Simulation summary

When MoW3 (Immm) (on the lattice of TaW3) is calculated with WC, the density of states within about 0.2 eV of the Fermi level is 0.504 states/eV per atom and the mean Fermi velocity is 6.964 10⁵ m/s.
We ran HSE on Ta<sub>2</sub>AuMg (P4/mmm) (on the lattice of Ta2AuAl) and found that its density of states within about 0.2 eV of the Fermi level is 0.451 states/eV per atom and its mean Fermi velocity is 6.674 10⁵ m/s.